crystal; symmetry; functional; result
In2SbAsSeTe5; Pm; PBE+D3(BJ); average bond length from In to its 6 closest atoms 2.981 Å
LuInTa2O8; No. 3; r²SCAN; "average bond length from In to its 6 closest atoms 2.181 Å; average bond length from Lu to its 6 closest atoms 2.220 Å"
ScInN2; No. 12; DFT-LDA; average bond length from In to its 6 closest atoms 2.297 Å
Sc2AlIn2GaN6; No. 5; DFT-LDA; "average bond length from In to its 6 closest atoms 2.264 Å; average bond length from Ga to its 6 closest atoms 2.189 Å"
YScIn2N4; No. 10; DFT-LDA; average bond length from In to its 6 closest atoms 2.329 Å
YScInN3; No. 10; GGA-PBEsol; average bond length from In to its 6 closest atoms 2.346 Å
beta-InGaO3; -; GGA-PBEsol; average bond length from In to its 6 closest atoms 2.176 Å
Ga2YInAl2N6; No. 8; GGA-PBEsol; "average bond length from In to its 6 closest atoms 2.270 Å; average bond length from Y to its 6 closest atoms 2.309 Å"
Sc4In2O9; No. 8; GGA-PBEsol; "average bond length from In to its 6 closest atoms 2.206 Å; average bond length from Sc to its 6 closest atoms 2.147 Å"
Sc3In2N5; C2/m; GGA-PBE; average bond length from In to its 6 closest atoms 2.335 Å
thortveitite-type In2Si2O7; -; GGA-PBE; average bond length from In to its 6 closest atoms 2.203 Å
YInSc4N6; No. 65; DFT-LDA; average bond length from In to its 6 closest atoms 2.298 Å